First-principles data

With PBE, we obtain for ordered In₀.₅Al₀.₅Sb (P4̄m2) (-2.25% isotropic strain within the (001) plane) (remark: doubtful) a softest optical mode frequency at q = 0 (negative if unstable) of 43.76 cm⁻¹.
Calculations on Ag₂GaFeTe₄ (I4̄) with PET-OMat-S (machine-learned potential) yield a softest optical mode frequency at q = 0 (negative if unstable) of 35.21 cm⁻¹.
Calculations on Ba₂BiTaO₆ (I4/m) (-1.2% axial strain in the [001] direction) with PET-OMAD-S (machine-learned potential) yield a softest optical mode frequency at q = 0 (negative if unstable) of -67.72 cm⁻¹.
With GFN1-xTB (tight binding), we obtain for TaW₃Se₈ (Imm2) a softest optical mode frequency at q = 0 (negative if unstable) of 20.72 cm⁻¹.
With SevenNet-0 (machine-learned potential), we obtain for KLaHf2O6 (Pmm2) a softest optical mode frequency at q = 0 (negative if unstable) of 29.00 cm⁻¹.
Calculations on Re₃MoO₁₂ (Im3̄m) with PBEsol yield a softest optical mode frequency at q = 0 (negative if unstable) of 51.75 cm⁻¹.
Calculations on ordered BaHf₀.₅Zr₀.₅O₃ (P4/mmm) (-2.4% isotropic strain within the (110) plane) with PBEsol yield a softest optical mode frequency at q = 0 (negative if unstable) of 75.35 cm⁻¹, an average high-frequency dielectric constant of 4.845 and a directionally averaged long-wavelength refractive index of 2.201.
Calculations on ordered PbS₀.₅Se₀.₅ (Pmmn) (pressurized to 1.5 GPa) with LDA yield a softest optical mode frequency at q = 0 (negative if unstable) of 27.00 cm⁻¹.